DFT results

| Compound | Case | Functional | Remark | Upper temperature limit of the ALD window (scanned from 50 to 400 °C) [°C] |
|---|---|---|---|---|
| thermal ALD of Ru on Ru(0001) from [RuCl2(CO)3]2, then HCOOH | doses: 10 Pa for 2 s then 100 Pa for 10 s, with 5 s purges | a mean-field microkinetic model on rev-vdW-DF2 (worse than guessing on published processes) | this model missed its lab check; the model has no sink for the precursor's carbon, so any that stays limits growth; no sign that the precursor is stable; rests on which adsorbates are assumed to crowd each other; the film may be impure | 275 |
| thermal ALD of Rh on Rh(111) from Rh(C2H4)2(acac), then H2O2 | doses: 10 Pa for 2 s then 100 Pa for 10 s, with 5 s purges, acac: acetylacetonate | a mean-field microkinetic model on r²SCAN+rVV10//rev-vdW-DF2 (worse than guessing on published processes) | this model missed its lab check; the model has no sink for the precursor's carbon, so any that stays limits growth; no sign that the precursor is stable; the slab's lower magnetic state isn't used | 400 |
| thermal atomic layer deposition of iridium on the Ir(211) surface from CpIr(η4-C4H6) followed by N2H4 | doses: 10 Pa for 2 s then 100 Pa for 10 s, with 5 s purges | a mean-field microkinetic model on r²SCAN+rVV10//rev-vdW-DF2 (worse than guessing on published processes) | this model missed its lab check; every site acts as a step edge in the model; the precursor already loosens a ligand as it lands; the model has no sink for the precursor's carbon, so any that stays limits growth; no sign that the precursor is stable | 400 |
| Mo growth on the Mo(110) surface by thermal ALD with HMoCp(CO)3/O2/H2 cycles | doses: 10 Pa for 2 s then 100 Pa for 10 s then 100 Pa for 10 s, with 5 s purges | a mean-field microkinetic model on r²SCAN+rVV10//rev-vdW-DF2 (worse than guessing on published processes) | this model missed its lab check; the model has no sink for the precursor's carbon, so any that stays limits growth; no sign that the precursor is stable; saturation is unsure, as dense layers rebuild the surface | 400 |